DFT results

At the MACE-MPA-0 (machine-learned potential) level, NiCu (Fdd2) shows a total-energy difference E − E(ordered P-6m2) of 10.87 meV per atom.
At the MACE-MPA-0+D3(BJ) (machine-learned potential) level, MoSSe (P3m1) shows a total-energy difference E − E(ordered P-6m2) of -0.341 meV per atom.
At the rSCAN level, ZrWAlC (P-3m1) (P3m1 order with 17% unlike pairs) (remark: doubtful: it includes the strain energy of another functional's geometry) shows a total-energy difference E − E(ordered P-6m2) of -1.887 meV per atom.
At the GGA-PBE level, InTaScC (P-3m1) (P3m1 order with 0% unlike pairs) (remark: doubtful: it includes the strain energy of another functional's geometry) shows a total-energy difference E − E(ordered P-6m2) of 77.58 meV per atom.
According to DFT-LDA, CuRh (Pmma) (remark: doubtful: it includes the strain energy of another functional's geometry) has a total-energy difference E − E(ordered P-6m2) of 30.12 meV per atom.
According to PET-OMat-S (machine-learned potential), Nb4CN3 (P3m1) (P3m1 order with 12% unlike pairs) has a total-energy difference E − E(ordered P-6m2) of -26.41 meV per atom.
According to GFN1-xTB (tight binding), Mo2SSe3 (P-3m1) (P-3m1 order with 5% unlike pairs) (remark: doubtful: it relaxed to a cell whose proportions differ from the given one's by over 8%) has a total-energy difference E − E(ordered P-6m2) of 13.17 meV per atom.
At the GGA-PBE level, PbLi (Pmmn) (remark: doubtful: it includes the strain energy of another functional's geometry) shows a total-energy difference E − E(ordered P-6m2) of 16.19 meV per atom.